Q: What does one-shot HSE06 on r2SCAN+rVV10 orbitals and geometries give for an unsupported 6-cation-layer HfO2 (010) slab cleaved from the monoclinic P21/c phase (2 O replaced by NH on each surface per 26 Å² cell) (remark: not checked against measurements; sensitive to the arrangement of H)?
A: The ionization energy shift with respect to the bare film (referenced to the bulk band edge, average of both faces) is -2.47 eV.

Q: What does one-shot HSE06 on r2SCAN+rVV10 orbitals and geometries give for a free-standing (100) slab of antipolar orthorhombic (Pbca) Hf0.5Zr0.5O2 with 6 cation layers (indexing cell: 10.0 × 5.2 × 5.1 Å, cation order: alternating Hf/Zr planes, H2O coverage: 3 per 27 Å² cell on each face) (remark: not checked against measurements; some molecules are loosely bound and turn easily; sensitive to the arrangement of H)?
A: The ionization energy shift with respect to the bare film (referenced to the bulk band edge, average of both faces) is -0.66 eV.

Task: estimate the one-shot HSE06 on r2SCAN+rVV10 orbitals and geometries result for a freestanding (110)-oriented ZrO2 thin film 8 cation layers thick, cut from the ferroelectric orthorhombic Pca2_1 phase (polarization along c, NH3 adsorbed on both sides, 1 per side per 37 Å² surface cell) (remark: not checked against measurements; sensitive to the arrangement of H).
Answer: ionization energy shift with respect to the bare film (referenced to the bulk band edge, average of both faces) 0.01 eV

Q: What does one-shot HSE06 on r2SCAN+rVV10 orbitals and geometries give for a free-standing (111)-cut slab of CaF₂-type CeO2 (Fm-3m) containing 5 cation planes (H2O coverage of 5 per 51 Å² on each side) (remark: not checked against measurements; some molecules are loosely bound and turn easily; sensitive to the arrangement of H)?
A: The ionization energy shift with respect to the bare film (referenced to the bulk band edge, average of both faces) is -0.38 eV.